Calculated properties

Si(100)-(2×1), with one F on each dimer atom, etch step (*Si)2(*SiF)GeF + HF(g) → (*Si)2GeF2 + *SiHF (HF breaking the Ge-Si dimer bond; Ge in place of the reacting Si atom), 1.18 nm² cell | transition-state theory on RPBE//r2SCAN+rVV10 (remark: r2SCAN+rVV10 missed its lab check on barriers) | log10 of the rate in s⁻¹ at which a free site reacts over the barrier with the gas at 1 Torr, 25 °C: -21.6 | log10 of the rate in s⁻¹ at which a free site reacts over the barrier with the gas at 1 Torr, 250 °C: -11.0 | log10 of the rate in s⁻¹ at which a free site reacts over the barrier with the gas at 1 Torr, 600 °C: -5.2